Calculated properties

## Sr6SnO8 [Fm-3m, #225], v_O defect, 24e Wyckoff site, (x, y, z) = (0.21, 0, 0)
DFT-HSE06 results
remark: further charges may be stable
transition level ε(2+/+) measured from the VBM: 2.57 eV
transition level ε(2+/+) measured down from the CBM: 1.40 eV
transition level ε(+/0) measured from the VBM: 2.87 eV
transition level ε(+/0) measured down from the CBM: 1.09 eV

## ZnGaAlO4 [Imma], F on O's site, site 8h at 0 0.03 0.24
DFT-HSE06 results
transition level ε(+/0) measured from the VBM: 5.05 eV
transition level ε(+/0) measured down from the CBM: 0.05 eV

## Sc3SiS2 [Immm]
DFT-r2SCAN results
E_form: -1.70 eV/atom

## ZnSeO3 (zinc selenite) [Pnma, #62], Co_Zn defect, under the most favorable growth conditions for the defect
r2SCAN with HSE06 band edges results
formation energy (EF = Eg/2): 0.46 eV

## CdZn4Te4Se [Imm2, #44], H_i defect
r2SCAN+rVV10 with HSE06 band edges results
transition level ε(+/−) measured from the VBM: 1.03 eV
transition level ε(+/−) measured down from the CBM: 1.00 eV

## Zn2OS (1 0 1) [I-42d, #122], top layer half a plane of Zn, then S, from the bulk band edges
DFT-r2SCAN results
valence band maximum below the vacuum level: 6.28 eV

## ZnTe (zinc telluride), migration of the Sb interstitial, charge state -1
DFT-HSE06 results
remark: The final single points moved r2SCAN's barrier by +0.14 eV, so it depends on the k-points, or on which electronic state a run finds
migration barrier for 3D diffusion: 0.52 eV

## Ba2P2S6 [P21/c], N on S's site, site 4e at 0.14 0.21 0.96
r2SCAN+rVV10 with HSE06 band edges results
unpaired electron number in the q = +1 state: 0.00
unpaired electron number in the q = 0 state: 1
unpaired electron number in the q = -1 state: 0.00

## Si (silicon), nearest-neighbor C_i–S_Si pair
DFT-HSE06 results
remark: S_Si–C_i(0) can rearrange into a lower defect; S_Si–C_i(0) has rearranged away from the named sites; S_Si–C_i can rearrange into a lower defect
transition level ε(+/0) measured from the VBM: 0.16 eV
transition level ε(+/0) measured down from the CBM: 0.98 eV

## MgZnSeS [R3m], Zn vacancy
r2SCAN with HSE06 band edges results
remark: further charges may be stable
emission bandwidth at 300 K for electron capture by a center of charge -1: 0.37 eV

## CuAlSeS (0 1 0) [Cc, #9], top layer AlSeS, then Cu, from the bulk band edges
DFT-r2SCAN results
valence band maximum below the vacuum level: 5.39 eV

## Tl4V2O7 (thallium pyrovanadate) [P-3m1, #164], (10-11) facet, top layer 2 O, then Tl
DFT-r2SCAN results
specific surface energy: 0.27 J m⁻²

## cubic Laves phase LaRh2 (1 1 0), top layer half a plane of Rh, then LaRh
DFT-r2SCAN results
specific surface energy: 1.65 J m⁻²

## HfS2 (hafnium disulphide) [R-3m, #166], N_S defect, under the most favorable growth conditions for the defect
r2SCAN+rVV10 with HSE06 band edges results
defect formation energy at the valence band maximum (q = +1): 2.21 eV
defect formation energy at the valence band maximum (q = 0): 2.00 eV
defect formation energy at the valence band maximum (q = -1): 2.03 eV

## Nb2Ir2InSb (1 0 1) [I-42d, #122], top layer Ir, then NbSb
DFT-r2SCAN results
work function Φ: 4.20 eV

## diamond-cubic carbon, migration of the As interstitial, charge state -1
DFT-r2SCAN results
remark: The program warned of excitonic_instability at the lowest form or on the highest hop, so an electronic state may not be the lowest; At the highest saddle the closed shell isn't the lowest electronic state; If the spin changes on the way, to 2 unpaired electrons, the barrier in r2SCAN could be as low as 7.31 eV; If the spin changes on the way, to 2 unpaired electrons, the barrier in HSE06 could be as low as 7.57 eV
migration barrier for 3D diffusion: 8.02 eV